DFT results

We ran rev-vdW-DF2 on the dissociation of adsorbed HfF$_4$ into adsorbed HfF$_3$ and F on the Hf/N-terminated HfN(100) surface and found that its d(Hf–F) at the transition state for the bond being cleaved is 3.81 angstrom, its ν$_{imag}$ of the transition state (magnitude, slab frozen) is 98 cm-1, its net Bader charge of the adsorbate at the transition state is -1.30 e and its E$_{ZPE}$(TS) − E$_{ZPE}$(IS) is -0.02 eV.